First-principles data

We ran AM05 on neutral Li_{i} in magnesium sulfide (F-43m) (54-atom cell, Mg-rich) (remark: doubtful: it includes the strain energy of another functional's geometry) and found that its formation energy is 0.72 eV.
We ran r²SCAN on BaIr4Ge6 (I-42m) and found that its volume is 18.6 Å³ per atom.
When As_{Bi} (site 1 of 3) in HfZr3Bi4 (Pmmn) (1 in 16) is calculated with r2SCAN+rVV10, the substitution energy is -1.36 eV.
We ran r²SCAN on TaW4S9Te (R3m) and found that its density of states within about 0.4 eV of the Fermi level is 0.156 states/eV per atom.
When a neutral P-on-B antisite (site 3 of 3) in Ga2Al2B3P7 (Cm) (42-atom cell, from the pure elements) is calculated with r²SCAN, the formation energy is 1.24 eV.
When In4Ga4Te7I (P1) (middle pair) is calculated with PET-OMAD-S (machine-learned potential), the interaction energy of the pair (negative for attraction) is 0.218 eV.
When Ca_{Sr} in SrAuSi (P-3m1) (1 in 18) is calculated with DFT-LDA, the density of states within about 0.4 eV of the Fermi level is 0.628 states/eV per atom.
When a (010) film of Rb2NiS2 (about 11 Å thick (on the ordered crystal's own axes)) is calculated with r²SCAN (remark: doubtful: the gap is so narrow that the bands may be crossed or inverted), the calculated smallest direct gap is 0.437 eV.
When HfZrAsP (R3m) is calculated with DFT-LDA, the calculated band gap is 0.00 eV.
We ran vdW-DF-cx on the (11-20) face of PdNi2Si4 (R-3m) (9.1 Å film) and found that its work function is 4.65 eV.
We ran GGA-PBEsol on Ti substituting for Hf in VHf2TaC4 (R-3m) (1 in 8) and found that its substitution energy is 0.15 eV.
We ran v2-sregTM on CuGeAsS (R3m) and found that its density of states within about 0.4 eV of the Fermi level is 0.103 states/eV per atom.
When Ir5Au (P2/m) is calculated with r²SCAN (remark: doubtful: two programs disagree under PBEsol), the extinction coefficient at 589 nm is 5.659 and the extinction coefficient at 193 nm is 1.851.
When a neutral Y-on-Mg antisite in MgYSn2 (I-42m) (32-atom cell) is calculated with r²SCAN, the mean outward shift of the defect site's first shell of neighbours is 0.094 Å and the largest shift of a host atom is 0.149 Å.
When neutral Va_{Hf} (site 2 of 2) in Hf5TiN6 (R32) (48-atom cell, from the pure elements) is calculated with PET-MAD-S 1.6 (machine-learned potential), the formation energy is 4.10 eV.
We ran HSEsol on the (10-10) face of CsNiI3 (P63/mmc) (6.8 Å film) (remark: not the ground state) and found that its net magnetic moment is 0.40 μB per atom.
We ran HSE on the (11-20) surface of NiCu3Al3 (R3m) (5.4 Å film) (remark: doubtful: it includes the strain energy of another functional's geometry) and found that its surface energy is 1.41 J/m².
When Cu5CoPt2Ni6 (Cm) is calculated with GGA-PBEsol, the volume is 11.5 Å³ per atom.
When neutral Mg_{Ca} in CaMgAu2 (P4/mmm) (32-atom cell) is calculated with HSEsol, the density of states within about 0.4 eV of the Fermi level is 0.330 states/eV per atom.
When the (11-20) face of CsCeS2 (R-3m) (4.2 Å film) is calculated with GGA-PBEsol, the mean distance to the nearest neighbour is 2.855 Å, the distance between the film's outermost nuclei is 2.712 Å and the shortest distance between two atoms is 2.649 Å.
When neutral Va_{Y} in Y3PdNiCuAl3 (P3) (27-atom cell) is calculated with vdW-DF-cx, the density of states within about 0.4 eV of the Fermi level is 0.694 states/eV per atom.
We ran MACE-MPA-0 (machine-learned potential) on a neutral Ni-on-Ir antisite (8-fold site) in Ir2RhNiAl4 (P4mm) (32-atom cell, from the pure elements) and found that its formation energy is 0.74 eV.
We ran r²SCAN on Ta2IrAl3 (P63/mmc) and found that its density of states within about 0.4 eV of the Fermi level is 0.486 states/eV per atom.
We ran HSE on neutral As_{i} in AsP3 (R3) (36-atom cell) and found that its calculated widest gap near the Fermi level is 0.453 eV and its calculated gap between filled and empty levels is 0.000 eV.